DFT results

Formula  Case  Functional  Remark  Vertical emission energy for radiative capture of an electron by the defect in charge state +2 [eV]  Vertical electron photoionization energy of the defect in charge state +1 [eV]
baddeleyite-type HfO2  interstitial iron (Fe_{i}), total magnetic moment 4 μB for q = +2 and 3 μB for q = +1  DFT (r2SCAN)  the spin is unsure; a lower electronic state was found; such energies were too low in their lab check  1.18  2.91